Simulation summary

1. Si0.5Ge0.5(100)-(2×1), with one Cl on each dimer atom, etch step (*Si)SiCl3 + HCl(g) → *SiH + SiCl4(g) (HCl breaking the last Si-Si back bond; once the site has reacted with 2 Cl2), 1.22 nm² cell: RPBE//r2SCAN+rVV10 (remark: r2SCAN+rVV10 missed its lab check on barriers; a barrierless path may exist; a higher saddle may lie on the way; includes the strain of a crowded layer; one random arrangement of the alloy; other bonds change too; the saddle covers only a later part of the step) ETS − EIS 1.64 eV, transition state energy with respect to the separated reactants -0.64 eV
2. gas-phase dissociation n-C4F9⁻ → 1-C4F8 + F⁻, parent molecule: nonafluorobutyl radical: ωB97M-V//ωB97X-D3(BJ) (remark: not checked against measurements) 0 K dissociation energy 1.25 eV
3. fluorinated α-Al2O3(0001), with 10.2 F per nm², reaction Al* + 3 F* + Hhfac(g) → Al vacancy + AlF2(hfac)(g) + HF(g) at a top Al atom (originally bonded to 3 F and 3 O), in a rebuilt form of the surface, 1.37 nm² cell: ωB97M-V//r2SCAN+rVV10 (remark: r2SCAN+rVV10 missed its lab check on which materials etch; the starting site has a lower form; the surface has many rebuilt forms, and lower ones may exist) net reaction energy per atom removed 3.65 eV
4. 4H-silicon carbide [P63mc], substitutional La on the Si site, 4H polytype, quasicubic silicon site, -1 charge state: DFT-PBEsol (remark: from a small supercell, whose images affect the defect strongly) minimum principal value of the onsite force-constant tensor Φii of the lanthanum atom 18.6 eV/Å², middle eigenvalue of the on-site force-constant matrix of La 18.6 eV/Å², on-site spring constant k_max of lanthanum in the direction of greatest stiffness 19.4 eV/Å²
5. single Rh adatom at an Cu-substituted A-type step of Rh(111), with every second edge atom replaced by Cu: r2SCAN+rVV10 (remark: this method missed its lab check on barriers; the program warned about an electronic state; the slab's magnetism may be an artefact; the added element's arrangement is assumed) step-down diffusion barrier via the hopping mechanism, relative to the upper-edge site 0.820 eV, step-down diffusion barrier via atomic exchange, relative to the upper-edge site 0.254 eV
6. *CH2CH2CHC → *CHCH2CHC + *H over Ru(0001): optB88-vdW//rev-vdW-DF2 (remark: not checked against measurements) reaction energy with each species adsorbed separately -0.22 eV
7. α-quartz silica, substitutional N on the O site paired with an interstitial H atom, charge +1, spin 1/2, about C1 symmetry, nucleus: O with 2 Si at 1.59 to 1.63 Å, 2.62 Å from the atom with the most spin: DFT-HSE06 ¹⁷O HFC principal value Aii (lowest in magnitude) -1.91 MHz, ¹⁷O HFC principal value Aii (second largest in magnitude) -2.18 MHz, ¹⁷O A-tensor eigenvalue of largest magnitude -14.8 MHz, A_iso^core(¹⁷O) 3.14 MHz
8. amorphous HfO2 on an amorphous Al2O3 substrate, Al atom (bonded to 3 O at 1.81 to 1.86 Å and 1 Hf at 2.99 Å; 1.6 Å from the defect's centre; 0.2 Å into the amorphous HfO2 from the interface) at an O vacancy (charge -1; spin moment 1 μB; 1.7 Å into the amorphous HfO2 from the interface) in a stack: PBEsol ΔSCF on HSE06 geometries (remark: atoms' shifts narrowly missed their lab check; one small model of the interface; the mean of any spin-split line; includes a wider rearrangement of the stack; the frozen core made Al's shifts 12% off in test molecules; the band offset between the layers probably has the wrong sign) Al 2p binding energy shift relative to the average inside the defect-free amorphous Al2O3 -1.16 eV
9. interstitial H in amorphous In-Ga-Zn oxide (In:Ga:Zn = 3:1:2), 168-atom sample no. 4: DD-PBE0 (remark: a learned potential made the glass; the activation energy is too high, to judge by measurements) Em (long-range, from the deepest site), q = +1 1.23 eV
10. ordered Sc0.125Al0.875N [Cm], interstitial B atom, ordered alloy, chemical potentials referenced to the elemental phases: DFT-HSE06 (remark: a lower state may be missing; not checked against measurements) formation energy in the -2 charge state with the Fermi level at the valence band maximum 13.74 eV, formation energy in the -3 charge state with the Fermi level at the valence band maximum 18.72 eV
11. subsurface interstitial N under the Al-terminated θ-CuAl2(001) surface, the most weakly bound atom of an adsorbed layer of 5.5 N atoms/nm² (4 per cell), with the others left on the surface, most stable site 2.15 to 4.3 Å deep: r2SCAN+rVV10 on rescaled rev-vdW-DF2 geometries (remark: the same calculation in rev-vdW-DF2 missed its lab check on pure metals) energy relative to the adsorbed state N* 0.72 eV
12. amorphous In-Ga-Zn-O (In:Ga:Zn = 4:2:3), Zn atom (neighbours O at 1.94, 1.97 and 1.99 Å; H at 1.70 Å; nearest metal In at 2.97 Å; 1.7 Å from the defect) at an O vacancy holding one H (charge +1; as H on metal; the missing O was bonded to 1 In, 1 Ga and 2 Zn; nearest metals Zn at 1.8 Å, Zn at 2.1 Å, In at 2.5 Å, Ga at 2.9 Å and Zn at 3.4 Å): HSE06 ΔSCF on r2SCAN geometries (remark: not checked against measurements; a learned potential made the glass; without the cell's charged background, about 0.2 eV higher per unit of positive charge) Zn 2p core-level binding energy shift relative to the Zn average in the defect-free film 0.33 eV
13. ordered Hf0.5Zr0.5O2 [Pc], substitutional Y on the Hf site, polar orthorhombic, layer-by-layer Hf/Zr ordering on (001), defect charge -1: DFT-r2SCAN (remark: such values missed their lab check, which had only other elements; the frozen core may make Hf's shifts 10 to 20% too large) initial-state Hf 4f BE shift vs. pristine bulk (one atom, 3.5 Å from defect center) -0.17 eV, initial-state Hf 4f BE shift vs. pristine bulk (one atom, 3.6 Å from defect center) -0.19 eV, initial-state Hf 4f BE shift vs. pristine bulk (one atom, 3.8 Å from defect center) -0.21 eV
14. HI on an otherwise clean Co(0001) surface, coverage 1.19 per nm², reacted: split into I (on Co) and H (on Co), 1 I-H bond opened: r2SCAN+rVV10 (remark: this method missed its lab check; other products may be lower) energy of reactive adsorption from the gas phase, negative for exothermic adsorption -2.97 eV
15. [WO4]2- + C6H8O7 = [WO2(C6H5O7)(OH)]2- + H2O (aqueous), ligand, in any protonation state: citrate: PBE0-D3(BJ)/SMD//B3LYP-D4 with 12 explicit outer waters (remark: not checked against measurements, and ωB97M-V/SMD's mean absolute error on binding constants is 1.8 log units) log_10 K (25 °C) 7.5
16. Ga–P bond oxidation in Ga(OH)2(H2O)-PH2 (GaP cluster model) by aqueous H2O2, multistep oxidation in 1 M etchant with 3 extra explicit solvent waters: r2SCAN-D4/SMD//B3LYP-D4 (remark: this method missed its lab check; in ωB97M-V/SMD it lies below a neighboring minimum, so is no barrier from that side; includes the metal's uptake of water; the metal may hold too few waters) TS3 free energy vs. free reactants (Ga-P bond rupture, 25 °C) -316.0 kJ mol⁻¹